cubic CaLaAuGa (F-43m) by DFT (PBEsol) → D(E) averaged from about 0.2 eV below to about 0.2 eV above E_F 0.653 states/eV per atom, average Fermi velocity 4.627 10⁵ m/s
orthorhombic CaYC4 (Cmmm), +3% uniaxial strain along [001] by DFT (r2SCAN) → D(E) averaged from about 0.2 eV below to about 0.2 eV above E_F 0.149 states/eV per atom, E_strain 5.978 meV/atom, uniaxial stress (tension positive) 4.069 GPa
Zr2N (P-3m1) by vdW-DF-cx → D(E) averaged from about 0.2 eV below to about 0.2 eV above E_F 1.014 states/eV per atom, average Fermi velocity 2.549 10⁵ m/s
beta-MoB (Cmcm), -0.5% biaxial strain in the (010) plane by DFT (PBEsol) → D(E) averaged from about 0.2 eV below to about 0.2 eV above E_F 0.446 states/eV per atom, average Fermi velocity 5.962 10⁵ m/s, E_strain 0.944 meV/atom, mean in-plane stress σ_∥ (positive = tensile) -3.001 GPa
tetragonal Ir2RhCu (I-4m2) by SCAN → D(E) averaged from about 0.2 eV below to about 0.2 eV above E_F 0.926 states/eV per atom, average Fermi velocity 3.945 10⁵ m/s
rhombohedral Ga3C (R-3m), on the lattice of Al3C by BEEF-vdW → D(E) averaged from about 0.2 eV below to about 0.2 eV above E_F 0.323 states/eV per atom, average Fermi velocity 8.727 10⁵ m/s
orthorhombic Mo4Ir3Pt (Cmm2) by DFT (PBEsol) → D(E) averaged from about 0.2 eV below to about 0.2 eV above E_F 0.559 states/eV per atom, G_VRH 193.9 GPa, Young's modulus (Voigt–Reuss–Hill average) 486.7 GPa, Poisson's ratio (Voigt–Reuss–Hill average) 0.255, longitudinal sound velocity v_l (polycrystalline) 5.990 km/s, S-wave velocity of the polycrystalline material 3.435 km/s
Ag2Ru5 (I4/mmm) by hybrid DFT (HSE06) → D(E) averaged from about 0.2 eV below to about 0.2 eV above E_F 0.763 states/eV per atom
tetragonal WMoGa (I4mm), on the lattice of TaMoGa by hybrid DFT (HSE06) → D(E) averaged from about 0.2 eV below to about 0.2 eV above E_F 0.647 states/eV per atom, average Fermi velocity 4.900 10⁵ m/s
trigonal Hf2VS2Se4 (P3m1) by DFT (LDA) → D(E) averaged from about 0.2 eV below to about 0.2 eV above E_F 0.336 states/eV per atom, spin polarization near the Fermi level 78.75 %, maximum local spin moment 1.147 μ_B
cubic AlRuPdIn (F-43m) by DFT (PBEsol) → D(E) averaged from about 0.2 eV below to about 0.2 eV above E_F 0.423 states/eV per atom, average Fermi velocity 4.922 10⁵ m/s, G_VRH 49.69 GPa, Young's modulus (Voigt–Reuss–Hill average) 136.4 GPa, elastic tensor component C11 213.4 GPa, elastic tensor component C12 161.5 GPa
hexagonal Ru2Cu (P6_3/mmc) by DFT (r2SCAN) → D(E) averaged from about 0.2 eV below to about 0.2 eV above E_F 1.116 states/eV per atom, isotropically averaged Drude plasma energy 6.881 eV, in-plane Drude plasma frequency 7.420 eV, ω_p ∥ c 5.653 eV, ρ × λ (directional average) 5.289 10⁻¹⁶ Ω m², resistivity–mean free path product in the basal plane 4.498 10⁻¹⁶ Ω m²
orthorhombic NbRu5 (Cmmm), on the lattice of NbNi5 by DFT (r2SCAN) → D(E) averaged from about 0.2 eV below to about 0.2 eV above E_F 0.764 states/eV per atom
Nb5Cr (Cmmm) by DFT (r2SCAN) (remark: doubtful: the average over energy may be far from the value at the Fermi level itself, and can even change the other way) → D(E) averaged from about 0.2 eV below to about 0.2 eV above E_F 1.214 states/eV per atom
tetragonal Fe3CoPt2 (P4/mmm) by DFT (r2SCAN) → D(E) averaged from about 0.2 eV below to about 0.2 eV above E_F 0.471 states/eV per atom, spin polarization near the Fermi level -51.52 %, G_VRH 95.09 GPa, Young's modulus (Voigt–Reuss–Hill average) 247.9 GPa, elastic tensor component C11 361.6 GPa, elastic tensor component C12 99.67 GPa
Hf3ZrSn2C2 (P3m1) by DFT (PBEsol) → D(E) averaged from about 0.2 eV below to about 0.2 eV above E_F 0.370 states/eV per atom, G_VRH 95.73 GPa, Young's modulus (Voigt–Reuss–Hill average) 235.8 GPa, elastic tensor component C11 258.9 GPa, elastic tensor component C12 67.28 GPa, elastic tensor component C13 100.8 GPa